HISS predicts that hexagonal vanadium iron antimonide (VFeSb) (space group P63/mmc) (uniaxial [1-100] strain of +1.5%) has a density of states within about 0.2 eV of the Fermi energy of 0.354 states/eV per atom.
TM predicts that cubic niobium rhodium tin antimonide (Nb4Rh4Sn3Sb) (space group P-43m) ((111) plane strained biaxially by +1%, remaining dimensions unchanged) has a density of states within about 0.4 eV of the Fermi energy of 0.906 states/eV per atom.
HSE gives hexagonal niobium monosulfide (space group P-6m2) (-1% (10-10) biaxial strain) (remark: without LO-TO splitting) a highest-frequency Γ mode without LO–TO splitting of 390 cm^-1.
DFT-LDA predicts that hexagonal sodium lithium antimonide (Na2LiSb) (space group P63/mmc) has a formation energy per atom of -0.54 eV per atom.
r²SCAN predicts that cubic intermetallic LiZrRhPb (space group F-43m) has a softest optical mode frequency at q = 0 (negative if unstable) of 145.2 cm^-1, a mean clamped-ion dielectric constant of 18.41, a zero-frequency electronic refractive index (directional average) of 4.290 and a Δn (n_e − n_o) of 0.000.
GGA-PBEsol gives orthorhombic Sr2TaNO3 (space group Cmcm) a V/N of 14.6 A^3/atom.
r²SCAN predicts that monoclinic intermetallic Ru2RhCo (space group P2/m) has a formation energy per atom of 0.22 eV per atom.
PET-MAD-S 1.6 (machine-learned potential) predicts that InAsSSe3 (space group P1) (remark: without LO-TO splitting) has a highest-frequency Γ mode without LO–TO splitting of 385 cm^-1.